First-principles data

Task: estimate the r2SCAN+rVV10 result for amorphous gallium silicon tungsten oxide (Ga₀.₅Si₀.₃W₀.₂O₁.₉₅) (remark: a learned potential made the glass; this method failed its lab check; its conductivities tend to be low).
Answer: Allen–Feldman κ at 100 K 0.336 W m-1 K-1, Allen–Feldman κ at 150 K 0.429 W m-1 K-1, Allen–Feldman κ at 200 K 0.488 W m-1 K-1, Allen–Feldman κ at 250 K 0.528 W m-1 K-1, Allen–Feldman κ at 400 K 0.598 W m-1 K-1 and Allen–Feldman κ at 500 K 0.622 W m-1 K-1

Task: estimate the r2SCAN+rVV10 result for amorphous Si76H24 at 2.329 g/cm³ (remark: a learned potential made the glass; this method failed its lab check; its conductivities tend to be low).
Answer: Allen–Feldman κ at 100 K 0.380 W m-1 K-1, Allen–Feldman κ at 150 K 0.488 W m-1 K-1, Allen–Feldman κ at 200 K 0.555 W m-1 K-1, Allen–Feldman κ at 250 K 0.597 W m-1 K-1, Allen–Feldman κ at 400 K 0.655 W m-1 K-1 and Allen–Feldman κ at 500 K 0.671 W m-1 K-1

Q: What does r2SCAN+rVV10 give for amorphous Si87Zr13 oxynitride with 57% N (remark: a learned potential made the glass; this method failed its lab check; its conductivities tend to be low)?
A: The Allen–Feldman κ at 100 K is 0.426 W m-1 K-1, the Allen–Feldman κ at 150 K is 0.655 W m-1 K-1, the Allen–Feldman κ at 200 K is 0.829 W m-1 K-1, the Allen–Feldman κ at 250 K is 0.960 W m-1 K-1, the Allen–Feldman κ at 400 K is 1.20 W m-1 K-1 and the Allen–Feldman κ at 500 K is 1.28 W m-1 K-1.

Q: What does r2SCAN+rVV10 give for amorphous Si57Ca22Al21 oxynitride with 21% N (remark: a learned potential made the glass; this method failed its lab check; its conductivities tend to be low)?
A: The Allen–Feldman κ at 100 K is 0.452 W m-1 K-1, the Allen–Feldman κ at 150 K is 0.650 W m-1 K-1, the Allen–Feldman κ at 200 K is 0.789 W m-1 K-1, the Allen–Feldman κ at 250 K is 0.888 W m-1 K-1, the Allen–Feldman κ at 400 K is 1.06 W m-1 K-1 and the Allen–Feldman κ at 500 K is 1.11 W m-1 K-1.

Q: What does r2SCAN+rVV10 give for amorphous aluminum titanium lanthanum oxide (Al₀.₆₁Ti₀.₂₉La₀.₁O₁.₆₄₅) (remark: a learned potential made the glass; this method failed its lab check; its conductivities tend to be low)?
A: The Allen–Feldman κ at 100 K is 0.483 W m-1 K-1, the Allen–Feldman κ at 150 K is 0.750 W m-1 K-1, the Allen–Feldman κ at 200 K is 0.954 W m-1 K-1, the Allen–Feldman κ at 250 K is 1.10 W m-1 K-1, the Allen–Feldman κ at 400 K is 1.35 W m-1 K-1 and the Allen–Feldman κ at 500 K is 1.43 W m-1 K-1.

Task: estimate the r2SCAN+rVV10 result for a-Si₀.₅₀₅N₀.₄₉₅:H (5 at.% H, density 2.860 g/cm³) (remark: a learned potential made the glass; this method failed its lab check; its conductivities tend to be low).
Answer: Allen–Feldman κ at 600 K 1.50 W m-1 K-1

Task: estimate the r2SCAN+rVV10 result for a-Te-As-Ge (30 at.% As and 18 at.% Ge, balance Te) (remark: a learned potential made the glass; this method failed its lab check; its conductivities tend to be low).
Answer: Allen–Feldman κ at 100 K 0.120 W m-1 K-1, Allen–Feldman κ at 150 K 0.125 W m-1 K-1, Allen–Feldman κ at 200 K 0.127 W m-1 K-1, Allen–Feldman κ at 250 K 0.128 W m-1 K-1, Allen–Feldman κ at 400 K 0.129 W m-1 K-1 and Allen–Feldman κ at 500 K 0.129 W m-1 K-1

Task: estimate the r2SCAN+rVV10 result for amorphous hafnium tantalum lanthanum oxide (Hf₀.₅₄Ta₀.₂₅La₀.₂₁O₂.₀₂) (remark: a learned potential made the glass; this method failed its lab check; its conductivities tend to be low).
Answer: Allen–Feldman κ at 100 K 0.401 W m-1 K-1, Allen–Feldman κ at 150 K 0.544 W m-1 K-1, Allen–Feldman κ at 200 K 0.651 W m-1 K-1, Allen–Feldman κ at 250 K 0.729 W m-1 K-1, Allen–Feldman κ at 400 K 0.854 W m-1 K-1 and Allen–Feldman κ at 500 K 0.893 W m-1 K-1

Task: estimate the r2SCAN+rVV10 result for a-IGZO (Zn:Ga:In = 67:25:8) (remark: a learned potential made the glass; this method failed its lab check; its conductivities tend to be low).
Answer: Allen–Feldman κ at 600 K 0.853 W m-1 K-1

Task: estimate the r2SCAN+rVV10 result for a-Se-Ge-Sn (21 at.% Ge and 12 at.% Sn, balance Se) (remark: a learned potential made the glass; this method failed its lab check; its conductivities tend to be low).
Answer: Allen–Feldman κ at 600 K 0.149 W m-1 K-1

Q: What does r2SCAN+rVV10 give for amorphous Si40Ge28W24Ti8 oxide (remark: a learned potential made the glass; this method failed its lab check; its conductivities tend to be low)?
A: The Allen–Feldman κ at 600 K is 0.615 W m-1 K-1.

Q: What does r2SCAN+rVV10 give for a-Se-Sb-Ag (25 at.% Sb and 7 at.% Ag, balance Se) (remark: a learned potential made the glass; this method failed its lab check; its conductivities tend to be low)?
A: The Allen–Feldman κ at 600 K is 0.172 W m-1 K-1.

Q: What does r2SCAN+rVV10 give for a-(Si₀.₈₆Ge₀.₁₄)O₂ (remark: a learned potential made the glass; this method failed its lab check; its conductivities tend to be low)?
A: The Allen–Feldman κ at 600 K is 1.02 W m-1 K-1.

Q: What does r2SCAN+rVV10 give for amorphous indium tin silicon oxide (In₀.₄₇Sn₀.₃₁Si₀.₂₂O₁.₇₆₅) (remark: a learned potential made the glass; this method failed its lab check; its conductivities tend to be low)?
A: The Allen–Feldman κ at 100 K is 0.395 W m-1 K-1, the Allen–Feldman κ at 150 K is 0.509 W m-1 K-1, the Allen–Feldman κ at 200 K is 0.585 W m-1 K-1, the Allen–Feldman κ at 250 K is 0.638 W m-1 K-1, the Allen–Feldman κ at 400 K is 0.721 W m-1 K-1 and the Allen–Feldman κ at 500 K is 0.747 W m-1 K-1.

Q: What does r2SCAN+rVV10 give for a-SiC₀.₅₆₂ (density 2.368 g/cm³) (remark: a learned potential made the glass; this method failed its lab check; its conductivities tend to be low)?
A: The Allen–Feldman κ at 600 K is 0.935 W m-1 K-1.

Task: estimate the r2SCAN+rVV10 result for a-Si-O (7 at.% O, balance Si, density 2.376 g/cm³) (remark: a learned potential made the glass; this method failed its lab check; its conductivities tend to be low).
Answer: Allen–Feldman κ at 600 K 0.788 W m-1 K-1